With r2SCAN+rVV10, we obtain for InSc₃Se₄ [No. 12] a mean atomic volume of 24.5 Å3/atom. Calculations on Ti3OsIr [P4/mmm] with r2SCAN yield a mean atomic volume of 15.0 Å3/atom. Calculations on CrGe₂V [No. 4] (spin-restricted) with r2SCAN yield a mean atomic volume of 13.6 Å3/atom. With r2SCAN, we obtain for Ag₂FeMg [No. 51] a mean atomic volume of 16.2 Å3/atom. Calculations on Ag₂Ge₃Ti₃ [No. 1] with r2SCAN yield a mean atomic volume of 16.8 Å3/atom. Calculations on ErHOSe [No. 186] with r2SCAN+rVV10 yield a mean atomic volume of 15.4 Å3/atom. Calculations on In2Ge2Te5 [P1] with r2SCAN+rVV10 yield a mean atomic volume of 33.4 Å3/atom. With r2SCAN, we obtain for As₄Fe₄Nb₄Ta [No. 87] a mean atomic volume of 14.9 Å3/atom. With r2SCAN, we obtain for MoO₂Sc [No. 147] a mean atomic volume of 11.9 Å3/atom. Calculations on CIn [No. 7] with r2SCAN+rVV10 yield a mean atomic volume of 17.5 Å3/atom. With r2SCAN, we obtain for Fe₂IrMn [No. 123] a mean atomic volume of 12.8 Å3/atom. Calculations on Fe₃GaIr₄ [No. 229] with r2SCAN yield a mean atomic volume of 13.5 Å3/atom. Calculations on Co₂Mg₃Ru [No. 164] with r2SCAN yield a mean atomic volume of 15.2 Å3/atom. With r2SCAN, we obtain for AsGaSiTe [No. 156] (spin-restricted) a mean atomic volume of 27.7 Å3/atom. Calculations on ordered IrSn₀.₅Si₀.₅ [No. 59] with r2SCAN yield a mean atomic volume of 16.8 Å3/atom. With r2SCAN+U, we obtain for Al2VO4 [Pmmn] a mean atomic volume of 9.6 Å3/atom.